First-principles data

Se3V2 (space group P1, No. 1) by r2SCAN shifted to the HSE06 gap → refractive index n (λ → ∞) 3.73, optical dielectric constant 13.9, refractive index at 589 nm 3.02, zero-frequency electronic birefringence Δn(0) 0.248, birefringence value (Δn) at λ = 589 nm 0.558, energy at which direct absorption first reaches 1 per micrometre 1.10 eV